[HISS+SOC] As2BaCuZn (space group I-4m2, no. 119): theoretical band gap = 0.0 eV
[PBEsol on HSE06 bands with spin–orbit coupling] rutile O2Sn: μ_n (directional avg., T = 300 K) = 376.4 cm2/V·s, electron mobility perpendicular to the c axis at room temperature = 324.2 cm2/V·s, electron mobility parallel to c at room temperature = 480.9 cm2/V·s, μ_n (∥ stress, 300 K) = 480.9 cm2/V·s, average electron mobility perpendicular to the stress at room temperature = 324.2 cm2/V·s [measured: electron mobility = 260 cm²/(V s) (single crystal, undoped), electron mobility = 250 cm²/(V s) (bulk, approximate value), electron mobility = 260 cm²/(V s)]
[HISS+SOC] MoO3-II (space group P21/m): theoretical band gap = 3.9 eV [measured: MoO3 (orthorhombic layer structure, Pbnm, Pnma): band gap = 3.05 eV (298 K)]
[PBEsol+DMFT] YVIr2Al (space group I-4m2): largest persistent d-electron local moment in the paramagnet = 0.474 μB, largest equal-time local magnetic moment of any d shell = 1.881 μB, quasiparticle mass enhancement = 1.211
[PET-OMat-S (machine-learned potential)] EuTi2Ir2 (space group I4/mmm): mean atomic volume = 20 A^3/atom
[OFR2] ordered Mo0.375W0.625 (space group C2, no. 5): N(E) within ~0.2 eV of E_F = 0.508 states/eV per atom
[revTPSS] WC-type MoN: N(E) within ~0.4 eV of E_F = 0.563 states/eV per atom
[HSE06] BaPdSn3 (space group Fmm2, no. 42): theoretical band gap = 0.0 eV